Calculated properties

Q: What does r²SCAN give for Cu2GaGe (P-3m1)?
A: The volume is 15.4 Å^3/atom.